Simulation summary

crystal	space group	method	result
ScGa6AlO12	R3	HSE06	theoretical band-gap energy (incl. SOC) 5.11 eV
orthorhombic MgBeSe$_{2}$	Pna2$_{1}$	r2SCAN+rVV10	density ρ 3.75 g/cm3; signed distance to the hull of all other phases (positive above) 48 meV atom⁻¹; E$_{coh}$ per atom 3.94 eV per atom